tetragonal La1 Nb2 Ru3 (P4/mmm) was studied in HSE06, where its volume equals 17.8 Å³ per atom. tetragonal As4 Cu1 Zr2 (P4̄m2) (+0.75% equibiaxial strain in (001)) was studied in r2SCAN, where its volume equals 18.6 Å³ per atom.